DFT results

## AgCaSb in P-62m
r2SCAN results
distance between the nearest silver and antimony atoms: 2.89 Å
distance between the nearest calcium and antimony atoms: 3.16 Å